Calculated properties

## HfZr3WC5 in R3m
rev-vdW-DF2 results
density of states within about 0.4 eV of the Fermi level: 0.241 states/eV per atom

## Ti6CuTe2 in P-62m, (10-10) facet, 6.1 Å film
DFT (PBEsol) results
work function: 3.72 eV

## ordered Cs0.5Rb0.5SbS2 in C2, (100) facet, 7.9 Å film
r2SCAN meta-GGA results
calculated band gap: 2.28 eV

## UAsS in I4/mmm, neutral As vacancy defect, 30-atom cell, from the pure elements
r2SCAN meta-GGA results
remark: doubtful
formation energy: 1.10 eV

## TiNi2Al5 in I4/mmm, neutral He interstitial, 32-atom cell, from the pure elements
HSE06 hybrid DFT results
remark: doubtful: it includes the strain energy of another functional's geometry
formation energy: 5.14 eV

## Ti3Ni3PtBi4 in Cm
SevenNet-0+D3(BJ) (machine-learned potential) results
volume: 20.0 Å³ per atom

## FeIr3Zn2 in Cmmm, (010) facet, 6.3 Å film
DFT (PBEsol) results
surface energy: 2.43 J/m²

## Ti2NiPd in Cmmm
r2SCAN+rVV10 results
volume: 14.1 Å³ per atom

## antiperovskite La3InN in Pm-3m, neutral La vacancy defect, 40-atom cell, from the pure elements
LAK results
remark: doubtful: it includes the strain energy of another functional's geometry
formation energy: 1.58 eV

## Cr2B in I4/mcm, (101) facet, 9.8 Å film
MACE-MPA-0 (machine-learned potential) results
surface energy: 3.18 J/m²

## TaGe in P213, (001) surface, 7.6 Å film
DFT (PBEsol) results
calculated band gap: 0.00 eV

## Mg2Nb2O7 in C2/m, (010) surface, 4.4 Å film
r2SCAN meta-GGA results
ionization potential: 6.83 eV

## BeZn3SeS3 in R3m
HSE06 hybrid DFT results
density: 4.121 g/cm³
mean distance to the nearest neighbour: 2.235 Å
lattice constant a: 7.555 Å
lattice constant c: 9.301 Å
mean distance from Se to its 4 nearest neighbours: 2.380 Å
mean distance from S to its 4 nearest neighbours: 2.301 Å

## Cu2SiS3 in Fdd2, (010) facet, 5.5 Å film
r2SCAN+D3(BJ)-ATM results
remark: doubtful: the result may owe much to the strain of another method's geometry
electron affinity: 4.97 eV

## Sc3VRu4 in P4/mmm, (110) facet, 6.6 Å film
HSE06 hybrid DFT results
calculated band gap: 0.00 eV

## MnCo3 in P-6m2, (11-20) surface, 4.9 Å film
DFT (PBEsol) results
remark: doubtful: the cells may differ in a second way, such as a distortion that only some of them made, so their differences needn't come from the stated change
net magnetic moment: 2.03 μB per atom